Simulation summary

## amorphous InGaZnO_x (In/Ga/Zn molar ratio 5/1/6), Ga atom (neighbours O at 1.84, 1.88, 1.88, 2.00 and 2.08 Å; nearest metal Zn at 2.98 Å), melt-quench model no. 5, without defects
r2SCAN ΔSCF results
remark: not checked against measurements; a learned potential made the glass
core-level Ga 2p binding-energy shift (relative to its element's mean in the defect-free film): -0.35 eV

## hydroxylated rutile SnO2(110), with 4.7 terminal OH and 4.7 bridging OH per nm², ordered monolayer of the silanetriol C8H20O3Si (O-H* + R-Si(OH)3 → O-Si(OH)2R* + H2O, R = octyl)
rev-vdW-DF2 results
remark: not checked against measurements; sensitive to the slab's thickness; the silanes aren't cross-linked; a small difference, which magnifies errors
reaction energy per added molecule (on going from 3.11 to 4.66 per nm², negative if favourable): -0.4 eV

## theta-Al2O3, complex of a Si-on-Al substitution and a vacancy on the O sublattice (SiAl–VO), charge: 0 e, spin: 1/2, sites: Al (CN = 4, mean d(Al–O) = 1.77 Å) and O (CN = 3, mean d(O–Al) = 1.79 Å), approx. symmetry: C1
PBEsol on HSE06 geometries results
net spin on all the Al atoms: 0.51 electrons
net spin on all the O atoms: 0.33 electrons
net spin on all the Si atoms: 0.16 electrons

## HfO2 (amorphous, 6.7 surface F per nm²), F atom (bonded to Hf of the surface) of reacted ClF3 (split into ClF2 (on Hf) and F (on Hf)), adsorbed at an areal density of 0.84/nm²
r2SCAN+rVV10 results
remark: one small patch, and a learned potential made the glass; the surface is metastable, as it has a lower form; other products may be lower
bond length F-Hf (to the surface): 2.03 Å
height above the adsorbate-free surface's top heavy atom: -1.4 Å

## anatase TiO2 with 4 Sb for Ti and 1 Ti vacancy in 12 formula units, lowest arrangement found, stress-free, space group P1, the ideal anatase cell's axes a ≤ b, single domain at 0 K and fixed strain
GGA-PBEsol results
remark: the same calculation in r2SCAN+rVV10 missed its lab check
permittivity between fields of ±1 MV/cm (along a): 25.6
polarization induced by 1 MV/cm (along a, in the stiffer sense): 2.16 μC/cm²
energy density stored at 1 MV/cm (along a, in the stiffer sense): 1.07 J/cm³
polarization induced by 1 MV/cm (along a, in the softer sense): 2.20 μC/cm²
energy density stored at 1 MV/cm (along a, in the softer sense): 1.10 J/cm³

## gaseous InMe3(OMe2), name: (dimethyl ether)trimethylindium
binary-encounter-Bethe (BEB) theory on G0W0 levels//ωB97X-D3(BJ) results
remark: not checked against measurements
electron-impact ionization rate coefficient (Maxwellian electrons, kT = 2 eV): 7.1e-16 m³/s
electron-impact ionization rate coefficient (Maxwellian electrons, kT = 3 eV): 5.1e-15 m³/s
electron-impact ionization rate coefficient (Maxwellian electrons, kT = 5 eV): 3.1e-14 m³/s
electron-impact ionization rate coefficient (Maxwellian electrons, kT = 10 eV): 1.6e-13 m³/s

## Mo [Im-3m], ordered alloy formed by replacing 1 out of every 16 Mo atoms with Se, Mo15Se (Pm-3m), neutral cell, [100] uniaxial tension with lateral and shear stresses relaxed
r²SCAN results
transverse strain (perpendicular to the load and to [010], at 13.3% tensile strain): -4.0 %
transverse strain (perpendicular to the load and to [010], at 15% tensile strain): -4.6 %
transverse strain (perpendicular to the load and to [010], at 17.5% tensile strain): -5.9 %

## aqueous conversion of [Ge(C2H4O2)(OH)(H2O)]⁺ (distorted trigonal pyramidal, singlet, ligand bound by 1 carboxyl O, protonated at carboxyl O) to [Ge(C2H4O2)(OH)(H2O)2]⁺ (seesaw, singlet, ligand bound by 1 carboxyl O, protonated at carboxyl O), balanced by liquid water; ligand, in any protonation state: acetate
PBE0-D3(BJ)/SMD//B3LYP-D4 with no outer waters results
remark: not checked against measurements
standard Gibbs energy change at 25 °C: 13.1 kJ/mol

## 4H-SiC (P63mc) with Zn on 6.25% of the Si sites (3.0×10²¹ cm⁻³), periodic array of neutral dopants, site beside 4 C (hexagonal), at the undoped r2SCAN lattice, site symmetry 3m, no spin-orbit coupling
LAK on r2SCAN geometries results
remark: not checked against measurements; another form is close in energy, and other methods may prefer it; its carriers are neither clearly free nor bound
shift on doping of the fourth-lowest level into which the conduction band edge splits (minority spin): 0.651 eV
spectral weight of the fourth-lowest level into which the conduction band edge splits (minority spin): 8 %

## chlorine substituting for oxygen in amorphous indium gallium zinc oxide (In:Ga:Zn = 3:2:1)
HISS results
remark: a learned potential made the glass; not checked against measurements; a lower hop is often missed; one hop doesn't show how mobile it is; the sites that gave a value needn't be typical
standard deviation over sites of the lowest single-hop barrier (charge +1, Cl moves to another place): 1.27 eV

## second TS in the cleavage of the Ti-N linkage of the TiF3-NH2 cluster by HF in water, modelling the surface oxide on an Ti nitride, 3 further explicit waters, etchant at 1 mol/L, a path on which the metal first binds the new group; at this point: Ti-N breaks
ωB97M-V/SMD//B3LYP-D4 results
Ti-N Wiberg bond order (bond to the leaving group): 0.07
intrinsic atomic orbital charge on the central Ti: 1.69 e
intrinsic atomic orbital charge on the leaving N: -0.85 e

## tetragonal CuAl2 [I4/mcm], Re-on-Al substitution (ReAl), chemical-potential range limited by precipitation of the pure elements or by vacancies forming spontaneously, without other compounds as competing phases
RPBE on r2SCAN geometries results
remark: not checked against measurements
solution energy (Cu-rich, Re from bulk Re): 0.96 eV
solution energy (Al-rich, Re from bulk Re): 1.18 eV

## tetragonal Sn [I4_1/amd], β-Sn structure, uniaxial tension along [110], other stress components relaxed
RPBE results
remark: not checked against measurements
engineering tensile strain at the peak stress: 10 %

## amorphous InGaZnO_x (In/Ga/Zn molar ratio 2/1/3), O atom (bonded to 2 In and 1 Ga; 3.14 Å from the defect) at interstitial H (charge +1; as a hydroxyl; nearest metals In at 2.5 Å, In at 2.7 Å, In at 2.8 Å, Zn at 2.9 Å and Zn at 3.1 Å)
HSE06 on r2SCAN geometries results
remark: such values missed their lab check; a learned potential made the glass
quadrupole coupling C_Q of ¹⁷O: 5.75 MHz

## a bilayer of H-WSeTe (Se-W-Te from the bottom) on H-WSeTe (Te-W-Se from the bottom) in AbA BcB stacking, sites lettered from the bottom, anions in capitals
HSE06-D3(BJ) on r2SCAN+rVV10 geometries results
remark: not checked against measurements
electrostatic potential step (vacuum above minus below): -61.7 mV

## oxygen vacancy near the HfO2/Ge(001) interface, 3.5 Å from the lower Ge(001) interface (interface 2) into the amorphous HfO2, bonded to 3 Hf atoms
HSE results
remark: one site in one model; shallow levels aren't counted; the defect moves or rebonds away from this site; a lower structure may be missing
stable charge with the Fermi level at the VBM of Ge: 2 e
stable charge with the Fermi level at the CBM of Ge: 0.00 e

## amorphous HfO2 on an amorphous In2O3 substrate, In atom (bonded to 5 O at 2.06 to 2.19 Å; 3.3 Å from the defect's centre; 1.3 Å into the amorphous In2O3 from the interface) at an O vacancy with 2 La in place of 2 Hf beside it (charge 0; 1.6 Å into the amorphous HfO2 from the interface) in a stack
r2SCAN ΔSCF on HSE06 geometries results
remark: atoms' shifts narrowly missed their lab check; one small model of the interface; includes a wider rearrangement of the stack
core-level In 3d binding-energy shift (relative to the same atom without the defect): 0.27 eV

## CHCHCCHC* decomposition to CHCHCCH* + C* on Mo/Si-terminated MoSi2 (110) of the tetragonal polymorph
harmonic transition-state theory on RPBE//rev-vdW-DF2 results
log10 of the forward rate constant in s⁻¹ (200 °C): -1.0
log10 of the forward rate constant in s⁻¹ (300 °C): 1.5
log10 of the forward rate constant in s⁻¹ (400 °C): 3.2
log10 of the backward rate constant in s⁻¹ (300 °C, per site at unit coverages): 1.4

## TiO2-terminated (001) face of tetragonal SrTiO3, bare to begin with, after each of 2.5 O per nm² is replaced by 2 F, reaction O(surface) + 2 HF(g) → 2 F(surface) + H2O(g), simulation cell with a 1.21 nm² cross-section parallel to the surface
r2SCAN+rVV10 results
remark: not checked against measurements
mean reaction energy (from zero up to this coverage): -2.55 eV
mean reaction energy (from 0.8 per nm² up to this coverage): -2.52 eV

## tetragonal polymorph of Hf0.5Zr0.5O2 (P42/nmc) with 3.12% of its cation sites taken by Y and 3.12% by P, cell and ions relaxed to zero stress, single Hf15Zr15YPO64 SQS cell
r²SCAN results
remark: not checked against measurements; the tetragonal cell is distorted, and is tetragonal only on average
mean optical permittivity: 4.80

## Ge-I, complex of a substitutional Al impurity and a substitutional Al impurity (AlGe–AlGe), total magnetic moment 1 μB for q = -1 and 0 μB for q = -2
HSE results
remark: the pair isn't bound at some charges; such barriers missed their lab check, and real ones can be far lower
classical capture barrier from the configuration-coordinate curves (electron capture at charge -1): 0.11 eV

## aqueous conversion of [MoO(C5H7O2)(OH)2(H2O)] (distorted octahedral, doublet, ligand bound by 2 carbonyl O) to [MoO(C5H7O2)(OH)2] (square pyramidal, doublet, ligand bound by 2 carbonyl O), balanced by liquid water; ligand, in any protonation state: acetylacetonate
ωB97M-V/SMD//B3LYP-D4 with no outer waters results
remark: not checked against measurements
standard Gibbs energy change at 25 °C: -2.9 kJ/mol

## a-InGaO (In:Ga = 1:5), 108 O atoms, melt-quench model no. 4, without defects
r²SCAN results
remark: not checked against measurements; a learned potential made the glass
standard deviation over atoms of the initial-state O 1s shift: 0.41 eV
lowest initial-state O 1s binding-energy shift (relative to their mean): -1.02 eV
highest initial-state O 1s binding-energy shift (relative to their mean): 1.01 eV

## AlN(10-10), with one NH2 on each top Al and one H on each top N, those unreacted N-H bonds that were held in place (11 per cell) around the step N-H* + Hf(NEtMe)4 → N-Hf(NEtMe)3* + HNEtMe, 0.9 nm² cell
finite-field PBEsol results
remark: not checked against measurements; the product may have lower forms; each bond is taken as a local mode
summed infrared intensity of their stretches (after the step, field normal to the surface): 122 km/mol